Simulation summary

A (11-20) slab of NSc<sub>2</sub>Sn (P6<sub>3</sub>/mmc, hexagonal) (8.2 Å thick) was studied in LDA, where its work function equals 3.4 eV. Within LDA, Ni3In (P63/mmc) is found to have a density of states within about 0.4 eV of the Fermi level of 1.358 states/eV per atom and a largest spin moment on one atom of 0.000 μB. Oxygen on the nitrogen site (O<sub>N</sub>) (next to 6 Hf) in Hf<sub>2</sub>N<sub>4</sub>TiZr (P3m1, trigonal) (1 out of 16) was studied in r2SCAN, where its density of states within about 0.4 eV of the Fermi level equals 0.290 states/eV per atom. Within HSEsol, a neutral copper self-interstitial (Cu<sub>i</sub>) in AuCu<sub>6</sub>Sn<sub>5</sub> (P-6m2, hexagonal) (cell size N<sub>atoms</sub> = 36) is found to have a density of states within about 0.4 eV of the Fermi level of 0.298 states/eV per atom. Within SOGGA11, AgAlCu<sub>2</sub>S<sub>4</sub> (I-42m, tetragonal) is found to have a density of states within about 0.4 eV of the Fermi level of 0.675 states/eV per atom. Neutral H at an interstitial site (H_i) in WMnO4 (Cmcm) (36-atom supercell) was studied in HSE06 (remark: not the ground state), where its largest shift of a host atom equals 0.363 Å. A (100) slab of MoO<sub>6</sub>V<sub>2</sub> (P4<sub>2</sub>/mnm, tetragonal) (7.0 Å thick) was studied in PBEsol, where its net magnetic moment equals 0.1 μB/atom. Within HSE06+D3(BJ), gallium on the manganese site (Ga<sub>Mn</sub>) in Ag<sub>2</sub>I<sub>4</sub>Mn (P-42m, tetragonal) (1 out of 4) is found to have a calculated widest gap near the Fermi level of 1.443 eV, a calculated gap between filled and empty levels of 0.895 eV, a net spin moment of the cell of 16 μB and a largest spin moment on one atom of 4.490 μB. Within PBEsol, a neutral vacant aluminum site (Va<sub>Al</sub>) (12-fold site) in Al<sub>5</sub>CoCr (P4/mmm, tetragonal) (cell size N<sub>atoms</sub> = 28) is found to have a mean outward shift of the defect site's first shell of neighbours of -0.035 Å and a largest shift of a host atom of 0.158 Å. A (11-20) slab of InO<sub>3</sub>Si (P-31m, trigonal) (9.5 Å thick) was studied in HSE06, where its surface energy equals 0.9 J/m2. Within HSE06, I<sub>5</sub>LiNa<sub>4</sub> (Immm, orthorhombic) is found to have a volume of 33 Å³/atom. Within PBEsol, a neutral vacant carbon site (Va<sub>C</sub>) in C<sub>2</sub>NiYb (Amm2, orthorhombic) (cell size N<sub>atoms</sub> = 32) (remark: 4f moments left out) is found to have a density of states within about 0.4 eV of the Fermi level of 0.193 states/eV per atom, a net spin moment of the cell of 0.001 μB and a largest spin moment on one atom of 0.000 μB. Within v2-sregTM, SSc<sub>2</sub> (P4/nmm, tetragonal) is found to have a density of states within about 0.4 eV of the Fermi level of 0.759 states/eV per atom. The (101) surface of Ba3Ti2O6 (I4/mmm) (7.8 Å film) was studied in PBEsol+DMFT, where its calculated band gap equals 0.3 eV. Within HSE06, a neutral vacant nitrogen site (Va<sub>N</sub>) (next to 3 Mo and 3 W) in MoN<sub>5</sub>Ta<sub>2</sub>W<sub>2</sub> (P-6m2, hexagonal) (pure-element reservoirs, 40-atom supercell) (remark: doubtful: it includes the strain energy of another functional's geometry) is found to have a formation energy of -0.4 eV. MgFeNi2C (P4/mmm) was studied in PBEsol, where its volume equals 11 Å³/atom.